DFT results

DFT (PBEsol) predicts that SnZrSi2O8 (space group I-4) (+3% biaxial strain in the (001) plane, other dimensions held) has a median energy of optical transitions of 8.309 eV, a strain energy of 29.56 meV atom⁻¹ and an avg. in-plane stress (+ = tension) of 15.54 GPa.
HSE06 hybrid DFT predicts that VBaO3 (space group P2_1/m) has a largest local magnetic moment (spin contribution) of 0.990 Bohr magnetons.
GW (G0W0@r2SCAN) predicts that Ga5Al3Te3Se5 (space group P3m1) has a theoretical Eg of 1.50 eV.
DFT (PBEsol) gives BaP (space group P-6m2) a hole conductivity effective mass (directional harmonic mean) of 0.747 m0.
DFT (PBEsol) gives chromium diphosphide (space group P-6m2) a ΔHf of -0.45 eV/atom.
MS0 predicts that SnGe2Pb2 (space group Imm2) has a theoretical Eg of 0.00 eV.
EV93 gives FePt3Pd12 (space group P4/mmm) a theoretical Eg of 0.00 eV.
rVV10 predicts that C16H4Cl4Bi4 (space group P-1) has a density of states within about 0.4 eV of the Fermi energy of 0.080 states/eV per atom.
HSE06 hybrid DFT gives molybdenum dioxide (space group C2/m) a net magnetization of 0.67 μB per atom.
rev-vdW-DF2 predicts that PtTiO4 (space group P2/m) has a reflectivity R(λ = 589 nm) of 34.28 %, an optical constant n at 589 nm of 3.688, an extinction coefficient κ (λ = 589 nm) of 0.686, an optical constant n at 193 nm of 2.284 and an extinction coefficient κ (λ = 193 nm) of 1.917.
PET-OMat-S (machine-learned potential) gives Co2Fe2Ni3 (space group Imm2) a volume per atom of 11.1 Å3/atom.
r2SCAN meta-GGA gives PtPd2Yb (space group P4/mmm) (+1.6% biaxial strain in the (001) plane) (remark: doubtful) a volume per atom of 17.1 Å3/atom.